Calculated properties

compound	space group	method	remark	energy of mixing from CsLiHgTe2 and RbLiHgTe2 in the Cmme structure [meV/atom]
ordered Cs0.5Rb0.5LiHgTe2	No. 35	HSE06 hybrid DFT	doubtful: it includes the strain energy of another functional's geometry	1.247